First-principles data

r²SCAN+U gives Sr₂DyMoO₆ [P2₁/c] (remark: without LO-TO splitting) a top zone-centre optical mode of 783 cm⁻¹. r²SCAN+U predicts that La₂FePtO₆ [P1̄] (remark: has imaginary modes; without LO-TO splitting) has a top zone-centre optical mode of 644 cm⁻¹. r²SCAN predicts that Ba₂ZnO₃ [C2/c] (remark: without LO-TO splitting) has a top zone-centre optical mode of 607 cm⁻¹. r²SCAN predicts that 211 MAX phase Cr₂AlC (remark: without LO-TO splitting) has a top zone-centre optical mode of 661 cm⁻¹. r²SCAN+rVV10 gives Ca₃BiSb [Pmmn] (remark: has imaginary modes; without LO-TO splitting) a top zone-centre optical mode of 240 cm⁻¹. r²SCAN+U gives CaFeTeO₆ [P312] (remark: without LO-TO splitting) a top zone-centre optical mode of 695 cm⁻¹. r²SCAN predicts that WO₃ [P2₁2₁2₁] (remark: without LO-TO splitting) has a top zone-centre optical mode of 1072 cm⁻¹. r²SCAN+rVV10 predicts that In₂Se₅ [Cc] (remark: without LO-TO splitting) has a top zone-centre optical mode of 250 cm⁻¹. r²SCAN predicts that La₃MnWO₆S₃ [P6₃/m] (remark: has imaginary modes; without LO-TO splitting) has a top zone-centre optical mode of 769 cm⁻¹. r²SCAN predicts that NaPr(SeO₄)₂ [P1̄] (remark: without LO-TO splitting) has a top zone-centre optical mode of 927 cm⁻¹. r²SCAN+rVV10 predicts that Ba2Bi2S5 [C2/m] (remark: without LO-TO splitting) has a top zone-centre optical mode of 274 cm⁻¹. r²SCAN gives Cs₃Mo₂O₆F₃ [P6₃/mmc] (remark: without LO-TO splitting) a top zone-centre optical mode of 952 cm⁻¹. r²SCAN predicts that L21-Ni₂TiAl (remark: without LO-TO splitting) has a top zone-centre optical mode of 331 cm⁻¹. r²SCAN+U predicts that LaCr(AsO₄)₂ [P3̄m1] (remark: has imaginary modes; without LO-TO splitting) has a top zone-centre optical mode of 966 cm⁻¹. r²SCAN+rVV10 gives ZnInGaTe3S [P1] (remark: without LO-TO splitting) a top zone-centre optical mode of 313 cm⁻¹. r²SCAN+rVV10 predicts that Tl₃Sc₃PaS₈ [R3̄m] (remark: without LO-TO splitting) has a top zone-centre optical mode of 304 cm⁻¹. r²SCAN gives SrSnO₃ [P4/mbm] (remark: has imaginary modes; without LO-TO splitting) a top zone-centre optical mode of 752 cm⁻¹. r²SCAN predicts that Ca₃MgSi₂O₈ [P2₁/c] (remark: without LO-TO splitting) has a top zone-centre optical mode of 1074 cm⁻¹. r²SCAN gives CaZnGeO₄ [Cmcm] (remark: without LO-TO splitting) a top zone-centre optical mode of 774 cm⁻¹. r²SCAN+U predicts that Ag₂ZnFeF₇ [Imma] (remark: without LO-TO splitting) has a top zone-centre optical mode of 572 cm⁻¹. r²SCAN predicts that Sn₃BrF₅ [P2₁/c] (remark: without LO-TO splitting) has a top zone-centre optical mode of 477 cm⁻¹. r²SCAN predicts that ErPdTl [P6̄2m] (remark: without LO-TO splitting) has a top zone-centre optical mode of 144 cm⁻¹. r²SCAN+U gives Mn₂FeNbO₆ [R3] (remark: without LO-TO splitting) a top zone-centre optical mode of 756 cm⁻¹. r²SCAN gives coulsellite (Na₃CaMg₃AlF₁₄) (remark: without LO-TO splitting) a top zone-centre optical mode of 614 cm⁻¹. r²SCAN gives half-Heusler HoPtSb (remark: without LO-TO splitting) a top zone-centre optical mode of 151 cm⁻¹. r²SCAN+U predicts that CoMnCrO₄ [P4₁22] (remark: without LO-TO splitting) has a top zone-centre optical mode of 678 cm⁻¹. r²SCAN gives Ba₂Zn₂SbAsF₂ [P4mm] (remark: without LO-TO splitting) a top zone-centre optical mode of 261 cm⁻¹. r²SCAN predicts that Zr2FeNiSb2 [I-42d] (remark: without LO-TO splitting) has a top zone-centre optical mode of 266 cm⁻¹. r²SCAN gives ZnGe(PO₄)₂ [C2/m] (remark: without LO-TO splitting) a top zone-centre optical mode of 1201 cm⁻¹. r²SCAN predicts that CsPt(SO₄)₂ [P1̄] (remark: without LO-TO splitting) has a top zone-centre optical mode of 1298 cm⁻¹. r²SCAN+U predicts that Sr₂Mn₃O₈ [C2/m] (remark: without LO-TO splitting) has a top zone-centre optical mode of 669 cm⁻¹. r²SCAN gives double perovskite NaLa₂IrO₆ (remark: without LO-TO splitting) a top zone-centre optical mode of 680 cm⁻¹.